| formula | case | theory | remark | result |
|---|---|---|---|---|
| hydroxylated monoclinic HfO2(-111), with 2.3 terminal OH and 2.3 bridging OH per nm² | Ti atom (in C9H21O3Ti; bonded to 3 O, and to 2 O of the surface) of the adsorbed product of the step O-H* + Ti(OiPr)4 → O-Ti(OiPr)3* + iPrOH, coverage 0.76 per nm² | r²SCAN+rVV10 | the product may have lower forms | shortest bond length Ti-O 1.80 Å; longest bond length Ti-O 1.96 Å; shortest bond length Ti-O (to the surface) 1.77 Å; longest bond length Ti-O (to the surface) 2.07 Å; height above the adsorbate-free surface's top heavy atom 0.7 Å |
| TiN(111) with a complete O monolayer at the would-be N positions and 1/3 ML of H bound to O | surface Ti atom (bonded to 3 O, and to N of the adsorbate; 0.6 Å above the adsorbate-free surface's top heavy atom) beside intact adsorbed NH2, coverage 1.08 × 10¹⁴ cm⁻² | r²SCAN+rVV10 | an idealized termination; at best metastable, as a reacted form is lower; a bond of the surface opens | shortest bond length Ti-O 1.80 Å; longest bond length Ti-O 1.98 Å; bond length Ti-N (to the adsorbate) 1.89 Å |
| bare rutile-phase TiO2 (110) substrate | surface Ti atom (bonded to 5 O, and to O of the adsorbate; 1.2 Å below the adsorbate-free surface's top heavy atom) beside the adsorbed product of the step MoO2Cl2 → MoO2Cl* + Cl*, coverage 0.87 × 10¹⁴ cm⁻² | r²SCAN+rVV10 | the product may have lower forms | shortest bond length Ti-O 1.92 Å; longest bond length Ti-O 2.04 Å; bond length Ti-O (to the adsorbate) 1.95 Å |